Simulation summary

Q: What does HISS give for interstitial H near the interface of amorphous SiO2 on monolayer MoS2 (0.4 Å into the monolayer MoS2 from interface 2, bonded to 1 O at charge +1, bonded to 1 S at charge -1) (remark: one site in one model; a metastable level in HSE06; the same calculation in HSE06 missed its lab check)?
A: The Fermi level at the 0/-1 charge-state crossover, relative to the monolayer MoS₂ VBM is 1.87 eV.